We ran PET-OMAD-S (machine-learned potential) on LaRu<sub>2</sub>In<sub>2</sub>C (P4/mmm) and found that its formation energy is -0.17 eV per atom.